At the HSE06+D3(BJ) level, substitutional P on the Se site (site 4 of 6) in trigonal ZrSn4S4Se6 [No. 156] (site fraction 1/18) shows a computed E_LUMO − E_HOMO of 0.000 eV.
According to HSE06, substitutional La on the Cd site in trigonal CdZn7O8 [No. 156] (site fraction 1/4) has a computed E_LUMO − E_HOMO of 0.000 eV.
At the r2SCAN level, Sn substituting for P (site 2 of 2) in Al2NP [P3m1] (1 in 8) (remark: doubtful: the moment doesn't fit the electron count, so bands are partly filled on this k-mesh) shows a computed E_LUMO − E_HOMO of 0.000 eV.
At the DD-r²SCANH level, substitutional Cd on the Sc site (site 1 of 4) in monoclinic Sc4HfTiO10 [No. 8] (site fraction 1/12) shows a computed E_LUMO − E_HOMO of 3.138 eV, a total spin magnetic moment of the cell of 1 μ_B and a largest atomic spin magnetic moment of 0.587 μ_B.
According to r²SCANh, Si substituting for As (site 3 of 3) in In6AlPAs6 [Imm2] (1 in 12) has a computed E_LUMO − E_HOMO of 0.000 eV.
According to HSE06+D3(BJ), Mo substituting for Ga in GaS [R-3m] (1 in 14) has a computed E_LUMO − E_HOMO of 1.178 eV, a total spin magnetic moment of the cell of 1 μ_B and a largest atomic spin magnetic moment of 0.816 μ_B.
According to HSE03, Se substituting for Cl in Fr2PtCl6 [Fm-3m] (1 in 24) has a computed E_LUMO − E_HOMO of 1.259 eV, a total spin magnetic moment of the cell of 1 μ_B and a largest atomic spin magnetic moment of 0.548 μ_B.
According to HSE06, substitutional Mo on the Mg site in orthorhombic MgVO3 [No. 63] (25% Mo doping) has a computed E_LUMO − E_HOMO of 1.548 eV, a total spin magnetic moment of the cell of 6 μ_B and a largest atomic spin magnetic moment of 1.527 μ_B.
At the HSE06 level, Cu2CdGeSe2Te2 [C2] shows a computed E_LUMO − E_HOMO of 0.763 eV.
According to DD-RSH-CAM, substitutional Pt on the Si site (site 1 of 2) in triclinic SiO2 [No. 2] (site fraction 1/12) has a computed E_LUMO − E_HOMO of 4.994 eV, a total spin magnetic moment of the cell of 2 μ_B and a largest atomic spin magnetic moment of 0.989 μ_B.
At the PBEsol level, substitutional Ga on the B site in hexagonal In3BN4 [No. 186] (25% Ga doping) shows a computed E_LUMO − E_HOMO of 0.077 eV.
At the HSE06 level, substitutional Rh on the Ta site in orthorhombic Ta2O5 [No. 59] (25% Rh doping) shows a computed E_LUMO − E_HOMO of 0.000 eV.
At the HSE06 level, neutral antisite Ga on the As sublattice (site 4 of 5) in triclinic In7GaP3As5 [No. 1] (calculated in a cell of 32 atoms) shows a computed E_LUMO − E_HOMO of 0.000 eV.
At the rVV10 level, substitutional In on the Sn site (site 1 of 2) in trigonal TiSn2PtSe8 [No. 156] (site fraction 1/6) shows a computed E_LUMO − E_HOMO of 0.000 eV.
According to optB88-vdW, Sc substituting for Ti in TiS2 [I41/amd] (1 in 8) has a computed E_LUMO − E_HOMO of 0.000 eV.
According to DSH, neutral antisite N on the Br sublattice in orthorhombic Li5NBr2 [No. 71] (calculated in a cell of 40 atoms) has a computed E_LUMO − E_HOMO of 3.240 eV, a total spin magnetic moment of the cell of 2 μ_B and a largest atomic spin magnetic moment of 0.603 μ_B.
According to r2SCAN, a neutral S monovacancy in tetragonal Ba3In2O4S2 [No. 139] (calculated in a cell of 33 atoms) has a computed E_LUMO − E_HOMO of 0.087 eV.
At the HSE06 level, Ga substituting for Zn in La2ZnCrO6 [R-3] (1 in 4) shows a computed E_LUMO − E_HOMO of 1.546 eV, a total spin magnetic moment of the cell of 9 μ_B and a largest atomic spin magnetic moment of 2.790 μ_B.
At the SOGGA level, substitutional vanadium on the Hg site in stannite-type Cu2HgGeS4 (site fraction 1/5) shows a computed E_LUMO − E_HOMO of 0.000 eV.
According to revM11, substitutional Cd on the Li site in cubic Li2O [No. 225] (6.25% Cd doping) has a computed E_LUMO − E_HOMO of 5.302 eV, a total spin magnetic moment of the cell of 0.999 μ_B and a largest atomic spin magnetic moment of 0.219 μ_B.
At the MN12-SX level, rhombohedral YCd2BiO6 [No. 146] shows a computed E_LUMO − E_HOMO of 2.700 eV.
At the HSE06 level, a neutral W-on-Ga antisite in WGa4 [Im-3m] (25-atom cell) (remark: doubtful: the moment doesn't fit the electron count, so bands are partly filled on this k-mesh) shows a computed E_LUMO − E_HOMO of 0.000 eV, a total spin magnetic moment of the cell of 3.25 μ_B and a largest atomic spin magnetic moment of 1.877 μ_B.
According to rVV10, substitutional Ir on the In site (site 2 of 2) in γ-InSe (site fraction 1/14) has a computed E_LUMO − E_HOMO of 0.102 eV.
At the HSE06 level, a neutral Ge monovacancy (site 2 of 9) in rhombohedral SnGe9Si6 [No. 160] (calculated in a cell of 48 atoms) shows a computed E_LUMO − E_HOMO of 0.000 eV.
At the PBE0 level, substitutional Cl on the S site (site 1 of 2) in hexagonal ZrS2 [No. 186] (site fraction 1/16) shows a computed E_LUMO − E_HOMO of 0.000 eV.
At the HSE06 level, tetragonal Ti2VO6 [No. 136] shows a computed E_LUMO − E_HOMO of 2.230 eV and a largest atomic spin magnetic moment of 0.844 μ_B.
According to PBEsol, a neutral Ga monovacancy (site 1 of 2) in rhombohedral In3Ga2Al2P7 [No. 160] (calculated in a cell of 42 atoms) (remark: doubtful: the moment doesn't fit the electron count, so bands are partly filled on this k-mesh) has a computed E_LUMO − E_HOMO of 0.000 eV.
At the GW (G₀W₀@HSE06) level, orthorhombic MgCoF4 [No. 65] (subjected to +1% equibiaxial strain parallel to (001), a {001} plane of the underlying tetragonal lattice) shows a computed E_LUMO − E_HOMO of 7.385 eV.
At the BEEF-vdW level, substitutional Cl on the S site (site 1 of 4) in trigonal Zr2TiVS8 [No. 164] (site fraction 1/24) (remark: doubtful: the cells may differ in a second way, such as a distortion that only some of them made, so their differences needn't come from the stated change) shows a computed E_LUMO − E_HOMO of 0.000 eV.
At the LDA level, Se substituting for Sb (next to 1 Al and 3 In) in In5AlAs4Sb2 [P1] (1 in 4) shows a computed E_LUMO − E_HOMO of 0.000 eV.
According to LDA, a neutral In monovacancy (site 7 of 7) in monoclinic In7AlP4As4 [No. 6] (calculated in a cell of 32 atoms) (remark: doubtful: the moment doesn't fit the electron count, so bands are partly filled on this k-mesh) has a computed E_LUMO − E_HOMO of 0.000 eV.
According to DD-RSH-CAM, substitutional Te on the Br site (site 1 of 2) in orthorhombic Cs4HBr3 [No. 65] (5.56% Te doping) has a computed E_LUMO − E_HOMO of 3.222 eV, a total spin magnetic moment of the cell of 1 μ_B and a largest atomic spin magnetic moment of 0.594 μ_B.